First-principles data

When Na₂CuO₂ (space group Immm) is calculated with r2SCAN+DMFT at 600 K with no U on the anions, paramagnetic (remark: as a metal, which may be false), the DMFT energy of the lowest plasmon for the most conductive or the average polarisation is 1.23 eV.

When NaRuO₄ (space group I4₁/a) (double counting: following, bands: r2scan, kelvin: 600, wavelength: 633) is calculated with r2SCAN+DMFT at 600 K with no U on the anions, paramagnetic, the DMFT energy of the lowest plasmon for the most conductive or the average polarisation is 0.93 eV.

When YIr₂O₆ (space group P3̄1m) is calculated with r2SCAN+DMFT at 600 K with no U on the anions, paramagnetic (remark: as a metal, which may be false), the DMFT energy of the lowest plasmon for the most conductive or the average polarisation is 1.35 eV.